First-principles data

compound  system  theory  remark  result
hydroxylated (-111) face of monoclinic-phase HfO$_2$ bearing 2.3 terminal and 2.3 bridging OH groups per square nanometer  O atom (in ClOS; bonded to S, and to Hf of the surface) of reacted SOCl2 (split into ClOS (on Hf and O) and Cl (on Hf)), coverage 0.76 per nm²  HSE06 ΔSCF on r2SCAN+rVV10 geometries  its lab check passed, but had no case like this; other products may be lower  O 1s binding energy (referenced to the vacuum level of the adsorbate-free surface, calibrated to one measured line) 537.89 eV; O 1s CLS relative to the substrate component 2.70 eV
bare RuAl(110)  O atom (in C6H15O3Si; bonded to C and Si) of reacted Si(OEt)4 (split into C6H15O3Si (on Al and Ru) and C2H5O (on Al and Ru)), coverage 1.00 per nm²  PBEsol ΔSCF on r2SCAN+rVV10 geometries  its lab check passed, but had no case like this; other products may be lower; the hole is probably overscreened in this small cell  O 1s core-level binding energy relative to E$_F$ (calibrated against one experimental peak) 532.16 eV
α-cristobalite SiO$_2$(101) slab with single (Q3) silanols at a coverage of 4.9 nm⁻²  surface O atom (bonded to H and Si, and to Hf of the adsorbate; 0.1 Å above the adsorbate-free surface's top heavy atom) beside the adsorbed product of the step Si-O-H* + HfCl4 → Si-O-HfCl3* + HCl (earlier: SiCl4 binds at O-H and loses Cl as HCl, then H2O replaces the grafted group's Cl with OH, releasing HCl (three times)), coverage 0.61 per nm²  PBEsol ΔSCF on r2SCAN+rVV10 geometries  its lab check passed, but had no case like this; the product may have lower forms  O 1s binding energy (referenced to the vacuum level of the adsorbate-free surface, calibrated to one measured line) 539.25 eV; O 1s CLS relative to the substrate component 1.30 eV
CoSi$_2$(111) without adsorbates, its outer trilayer consisting of one Co plane between two Si planes  O atom (bonded to 2 Si of the surface) of reacted N2O (split into N2 (on Co) and O (on Si)), coverage 0.91 per nm²  PBEsol ΔSCF on r2SCAN+rVV10 geometries  its lab check passed, but had no case like this; other products may be lower  O 1s core-level binding energy relative to E$_F$ (calibrated against one experimental peak) 530.52 eV
OH-terminated amorphous Al$_2$O$_3$ (7.2 OH nm⁻²)  surface O atom (bonded to 3 Al; accepting an H bond from O; 2.9 Å below the adsorbate-free surface's top heavy atom) beside intact adsorbed GaCl3, coverage 0.90 per nm²  PBEsol ΔSCF on r2SCAN+rVV10 geometries  its lab check passed, but had no case like this; one small patch, and a learned potential made the glass; the surface is metastable, as it has a lower form; a bond of the surface opens  O 1s binding energy (referenced to the vacuum level of the adsorbate-free surface, calibrated to one measured line) 535.99 eV; O 1s CLS relative to the substrate component -0.06 eV
stack of HfO$_2$ (monoclinic, (010) orientation) between TiN(001) electrodes with its oxygen content raised by 3.7 atoms/nm²  O atom (bonded to 3 Hf at 2.07 to 2.27 Å; 2.3 Å from the defect's centre; 4.7 Å into the monoclinic HfO2(010) from the electrode's outer plane) at an O vacancy (4.3 Å into the monoclinic HfO2(010) from the electrode's outer plane) in a stack  r2SCAN ΔSCF  atoms' shifts narrowly missed their lab check; one small model of the interface; includes a wider rearrangement of the stack; the oxide's binding energies are probably too high  O 1s core-level binding energy referenced to E$_F$ and calibrated against one experimental peak 530.91 eV
Ir(111), with a quarter layer of O in fcc hollows (2×2)  O atom (bonded to C, and to Ir of the surface) of intact adsorbed hexafluoroacetylacetone (enol), coverage 0.98 per nm²  r2SCAN ΔSCF on r2SCAN+rVV10 geometries  its lab check passed, but had no case like this; a bond of the surface opens  O 1s core-level binding energy relative to E$_F$ (calibrated against one experimental peak) 531.32 eV
clean (110) surface of GaAs  O atom (in ClMoO2; bonded to Mo, and to Ga of the surface; one of 2 alike) of the adsorbed product of the step MoO2Cl2 → MoO2Cl* + Cl*, coverage 0.74 per nm²  PBEsol ΔSCF on r2SCAN+rVV10 geometries  its lab check passed, but had no case like this; the product may have lower forms; less sure, as electrons probably drifted into a level that the hole pulls down  O 1s binding energy (referenced to the vacuum level of the adsorbate-free surface, calibrated to one measured line) 536.07 eV
Si(100)-(2×1), with one NH2 and one H on each dimer, and every NH2 on the same side of the row  O atom (in H2O, which has no bond to the surface; bonded to 2 H; accepting an H bond from N, donating an H bond to N) of reacted H2O2 (split into H2O (with no bond to the surface) and O (on Si)), coverage 0.85 per nm²  PBEsol ΔSCF on r2SCAN+rVV10 geometries  other products may be lower  O 1s binding energy (referenced to the vacuum level of the adsorbate-free surface, calibrated to one measured line) 536.45 eV
amorphous Si$_3$N$_4$ (NH$_2$: 4.3 nm⁻², NH: 4.3 nm⁻²)  O atom (in O2; bonded to O, and to N of the surface) of reacted O2 (split into O (on N) and O (on Si)), coverage 0.86 per nm²  HSE06 ΔSCF on r2SCAN+rVV10 geometries  its lab check passed, but had no case like this; one small patch, and a learned potential made the glass; the surface is metastable, as it has a lower form; other products may be lower; less sure, as electrons probably drifted into a level that the hole pulls down  O 1s binding energy (referenced to the vacuum level of the adsorbate-free surface, calibrated to one measured line) 537.43 eV
(2×2)-O_hcp/Ru(0001) at θ_O = 0.25  O atom (bonded to C, and to Ru of the surface) of intact adsorbed MeCHO, coverage 0.99 per nm²  RPBE ΔSCF on r2SCAN+rVV10 geometries  -  O 1s core-level binding energy relative to E$_F$ (calibrated against one experimental peak) 531.97 eV
gaseous tricarbonyl(2,3-dimethylbutadiene)ruthenium (Ru(dmbd)(CO)3)  O atom (bonded to C; one of 3 alike), isolated molecule  r2SCAN ΔSCF on r2SCAN+rVV10 geometries  its lab check passed, but lacked some of these elements  oxygen 1s ionisation energy referred to the vacuum level and calibrated against one measured line 539.18 eV; O 1s core-level shift with respect to O bound to 2 H atoms in gaseous H$_2$O -0.72 eV; O 1s binding-energy shift excluding final-state relaxation, relative to O coordinated to 2 H in gaseous H$_2$O 1.87 eV; screening contribution to the O 1s binding energy shift with respect to O bound to 2 H atoms in gaseous H$_2$O -2.59 eV
uncovered (111) face of copper  O atom (in CO; bonded to C) of reacted Fe(CO)5 (split into C4FeO4 (on Cu) and CO (on Cu)), coverage 1.14 per nm²  RPBE ΔSCF on r2SCAN+rVV10 geometries  its lab check passed, but had no case like this; other products may be lower  O 1s core-level binding energy relative to E$_F$ (calibrated against one experimental peak) 531.37 eV
fluorinated bixbyite Y2O3(111), with 9.3 F per nm²  surface O atom (bonded to 4 Y; 1.9 Å below the surface's top heavy atom; one of 14 alike)  HSE06 ΔSCF on r2SCAN+rVV10 geometries  its lab check passed, but had no case like this; one of several forms of this termination  oxygen 1s ionisation energy referred to the vacuum level and calibrated against one measured line 534.07 eV; O 1s CLS relative to the substrate component 0.28 eV
OH-terminated amorphous InGaZnO$_4$ (6.9 OH nm⁻²)  O atom (bonded to O, and to O of the surface) of intact adsorbed O3, coverage 0.86 per nm²  PBEsol ΔSCF on r2SCAN+rVV10 geometries  its lab check passed, but had no case like this; one small patch, and a learned potential made the glass; the surface is metastable, as it has a lower form; a bond of the surface opens; less sure, as electrons probably drifted into a level that the hole pulls down  O 1s binding energy (referenced to the vacuum level of the adsorbate-free surface, calibrated to one measured line) 539.11 eV; O 1s CLS relative to the substrate component 4.47 eV
bare Mo(110)  O atom (in OH; bonded to H, and to 3 Mo of the surface; one of 2 alike) of reacted H2O2 (split into 2 × OH (on Mo)), coverage 0.89 per nm²  RPBE ΔSCF on r2SCAN+rVV10 geometries  other products may be lower  O 1s core-level binding energy relative to E$_F$ (calibrated against one experimental peak) 532.35 eV
4H-SiC(0001), with one H on each top Si atom  O atom (in H3O4Ru; bonded to Ru) of reacted RuO4 (split into ORu (on C and Si) and 3 × OH (with H from the slab, on Si)), coverage 1.02 per nm²  PBEsol ΔSCF on r2SCAN+rVV10 geometries  its lab check passed, but had no case like this; other products may be lower  O 1s binding energy (referenced to the vacuum level of the adsorbate-free surface, calibrated to one measured line) 534.56 eV
amorphous Al$_2$O$_3$ layer between (110)-oriented tungsten electrodes with an additional 6.2 oxygen atoms per square nanometre  O atom (bonded to 1 Al at 1.80 Å and 2 W at 2.04 to 2.05 Å; 1.7 Å into the amorphous Al2O3 from the electrode's outer plane) in a stack  r2SCAN ΔSCF  atoms' shifts narrowly missed their lab check; one small model of the interface; the stack has a lower, rebuilt form; the oxide's binding energies are probably too high  O 1s core-level binding energy referenced to E$_F$ and calibrated against one experimental peak 530.73 eV
clean m-ZrO$_2$(-111)  surface O atom (bonded to 2 Zr, and to Si of the adsorbate; 0.1 Å above the adsorbate-free surface's top heavy atom) beside reacted SiF4 (split into F3Si (on O and Zr) and F (on Zr)), coverage 0.75 per nm²  PBEsol ΔSCF on r2SCAN+rVV10 geometries  its lab check passed, but had no case like this; other products may be lower  O 1s binding energy (referenced to the vacuum level of the adsorbate-free surface, calibrated to one measured line) 537.07 eV; O 1s CLS relative to the substrate component 1.74 eV
uncovered (111) face of rhodium  O atom (bonded to H and C, and to Rh of the surface; donating an H bond to O) of intact adsorbed hexafluoroacetylacetone (enol), coverage 1.01 per nm²  PBEsol ΔSCF on r2SCAN+rVV10 geometries  its lab check passed, but had no case like this  O 1s core-level binding energy relative to E$_F$ (calibrated against one experimental peak) 532.33 eV